polar orthorhombic (Pca21) Hf0.5Zr0.5O2 with Ca on 3.12% of the cation sites and Ta on 6.25% of the cation sites, stress-free, one quasi-random Zr15Hf14Ta2CaO64 cell, uniform polarization reversal with oxygen crossing the cation planes, through Pbcm by HSE06 on r2SCAN+rVV10 geometries (remark: not checked against measurements) -> ferroelectric switching energy barrier 175.5 meV per formula unit
zinc- and hafnium-codoped wurtzite AlN, with 16.7% and 16.7% of cation sites occupied, respectively, (0001) film, +1% biaxial strain, one Al32Zn8Hf8N48 SQS, lowest-barrier unconstrained switching path found, 48 f.u. by HSE06 on r2SCAN+rVV10 geometries (remark: not checked against measurements) -> ferroelectric switching energy barrier 69.0 meV per formula unit
wurtzite Al0.75Sc0.25N with Zn on 8.33% of the cation sites and Ti on 8.33% of the cation sites, stress-free, one quasi-random Al28Sc12Ti4Zn4N48 cell, uniform polarization reversal through the layered hexagonal structure by DFT (LDA) (remark: not checked against measurements) -> ferroelectric switching energy barrier 42.6 meV per formula unit, energy difference between the reversed and initial states at fixed dopant positions 7.0 meV per formula unit, ½ΔP on switching, c-axis component 110.2 μC/cm²
Hf0.5Zr0.5O2:Se in the polar Pca21 orthorhombic phase, 1.56% anion-site substitution, zero stress, single Hf16Zr16O63Se SQS, homogeneous polarization switching via Pbcm, O ions crossing the cation planes by HSE06 on r2SCAN+rVV10 geometries (remark: not checked against measurements) -> ferroelectric switching energy barrier 157.1 meV per formula unit
wurtzite ZnO doped with Li on 8.33% of cation sites and charge-compensated by vacancies on 4.17% of the O sites, zero stress, single Zn44Li4O46 SQS, lowest-energy unconstrained switching path found, 48 f.u. reversed by DFT-PBEsol (remark: not checked against measurements) -> ferroelectric switching energy barrier 45.0 meV per formula unit
polar orthorhombic (Pca21) Hf0.75Zr0.25O2 with Mg on 6.25% of the cation sites and compensating vacancies on 3.12% of the O sites, zero stress, single Hf23Zr7Mg2O62 SQS, homogeneous polarization switching via Pbcm, O ions crossing the cation planes by DFT-r2SCAN (remark: not checked against measurements) -> ferroelectric switching energy barrier 168.9 meV per formula unit, energy difference between the reversed and initial states at fixed dopant positions 14.0 meV per formula unit, ½ΔP on switching, c-axis component 69.8 μC/cm²
wurtzite Al0.67Sc0.33N co-doped with 2.08% C and 2.08% O on the anion sublattice, fully relaxed, one Al32Sc16CN46O SQS, uniform switching through the layered hexagonal (P6_3/mmc) structure by HSE06 on r2SCAN+rVV10 geometries (remark: not checked against measurements) -> ferroelectric switching energy barrier 81.5 meV per formula unit
polar orthorhombic (Pca21) ZrO2 with Ga on 6.25% of the cation sites and compensating vacancies on 1.56% of the O sites, (001) film at 0% biaxial strain, one quasi-random Zr30Ga2O63 cell, lowest unconstrained path found for polarization reversal in 32 formula units by DFT (LDA) (remark: not checked against measurements) -> ferroelectric switching energy barrier 24.4 meV per formula unit